Calculated properties

Within DFT-r2SCAN, tetragonal FeRh2In [P4/mmm, no. 123] (-1.5% uniaxial strain parallel to [100]) (remark: without LO-TO splitting) is found to have a highest-frequency Γ mode without LO–TO splitting of 244 cm^-1.
Within DFT-HSE06, ScMnCo4 [F-43m] is found to have a total magnetic moment per atom of 1.75 Bohr magnetons per atom.